| Crystal | System | Functional | Remark | E$_{B}$(Ir 4f7/2) (E$_{F}$ = 0, calibrated to one experimental line) [eV] | Ir 4f7/2 core-level shift with respect to the substrate line [eV] |
|---|---|---|---|---|---|
| pristine Ir(111) | surface Ir atom (bonded to 9 Ir, and to S of the adsorbate; 0.1 Å above the adsorbate-free surface's top heavy atom; one of 2 alike) beside reacted SOCl2 (split into OS (on Ir) and 2 × Cl (on Ir)), adsorption density 0.98 nm⁻² | RPBE ΔSCF on r2SCAN+rVV10 geometries | other products may be lower | 60.52 | -0.29 |